Computed values

| Formula | Symmetry | System | Theory | Remark | Result |
|---|---|---|---|---|---|
| Pt2ZrSi2 | P4/nmm, #129 | - | r2SCAN-L | - | D(E) averaged from about 0.4 eV below to about 0.4 eV above EF 0.411 states/eV per atom |
| Cr2TaZrO8 | Cmmm, #65 | S at the O position (SO) (next to 2 Cr and 1 Ta), 1 in every 16 substituted | r2SCAN | - | D(E) averaged from about 0.4 eV below to about 0.4 eV above EF 0.194 states/eV per atom; degree of spin polarisation around EF 99.89 %; net magnetic moment of the simulation cell (spin only) 10 Bohr magnetons; maximum spin magnetic moment on a single atom 2.373 Bohr magnetons |
| Cu2Ag | Cm, #8 | Zn at the Cu position (ZnCu) (site 3 of 6), 1 in every 24 substituted | r2SCAN | - | D(E) averaged from about 0.4 eV below to about 0.4 eV above EF 0.284 states/eV per atom |
| Ba2C2Br | C2/c, #15 | - | LDA | doubtful: the average over energy may be far from the value at the Fermi level itself, and can even change the other way | D(E) averaged from about 0.4 eV below to about 0.4 eV above EF 0.366 states/eV per atom |